(40$\bar{4}$3) twinning boundary in the WC-type phase of TaN by r²SCAN + Landauer transport (remark: this method missed its lab check on pure metals' clean boundaries; a lower structure may exist; sensitive to the cell, as the crystal has few channels) => AR 96.8 fΩ m², mean electron reflectivity 75.6 %, Landauer conductance per unit area 0.007810 ×10¹⁵ S/m²